Calculated properties

* CdCaAsCl (P-6m2): SevenNet-0 (machine-learned potential) (remark: doubtful: it includes the strain energy of another functional's geometry) formation energy -1.1 eV/atom
* CdSn2ZnO4 (P4/nmm): optB86b-vdW (remark: doubtful: it includes the strain energy of another functional's geometry) formation energy -1.3 eV/atom